Simulation summary

Formula; Space group; Case; Theory; Remark; Formation energy [eV per atom]; measured
WMoSe2Te2; P-6m2, hexagonal; superlattice with 1/1 periodicity; MACE-MPA-0+D3(BJ) (machine-learned potential); -; -0.37; -
V2TiHfC2N2; P4/mmm, tetragonal; superlattice with 2/2 periodicity; SCAN; doubtful: it includes the strain energy of another functional's geometry; -1.08; -
SnGeSeS; Cm; 2 + 2 superlattice; r2SCAN meta-GGA; doubtful: it includes the strain energy of another functional's geometry; -0.27; -
GaInSSe; -; two-dimensional crystal; r²SCAN+D3(BJ); doubtful: it includes the strain energy of another functional's geometry; -0.63; -
TiSi2C3; P63mc, hexagonal; -; r2SCAN meta-GGA; -; -0.27; -
Pd2Fe2CoPtNi2; Pmmm; 1 + 1 superlattice; GGA-PBEsol; doubtful: it includes the strain energy of another functional's geometry; -0.06; -
Nb2ScLaO8; I-4, tetragonal; -; GGA-PBEsol; -; -3.17; -
WNbS2Te2; R3m, rhombohedral; superlattice with 1/1 periodicity; PBE+D3(BJ); -; -0.62; -
HfTiGe2; Pmma; -; TPSS; doubtful: it includes the strain energy of another functional's geometry; -0.53; -
1T-NiTe2; P-3m1, trigonal; -; GGA-PBE; doubtful: it includes the strain energy of another functional's geometry; -0.22; formation enthalpy = -21 kcal/mol (298 K)
Mg3Sb2As4; P-43m, cubic; -; r2SCAN meta-GGA; -; -0.21; -
Zr4H7O; P-43m, cubic; -; SevenNet-l3i5 (machine-learned potential); -; -0.76; -
ZrTe2; -; two-dimensional crystal; SevenNet-l3i5 (machine-learned potential); doubtful: it includes the strain energy of another functional's geometry; -0.87; -
Be2Br3Cl; Cm, monoclinic; -; DFT-LDA; doubtful: it includes the strain energy of another functional's geometry; -1.37; -
SnPbSTe; R3m, rhombohedral; -; PET-OMat-S (machine-learned potential); -; -0.40; -
NaSbSe2; Pmmn, orthorhombic; -; revTPSS; -; -0.68; -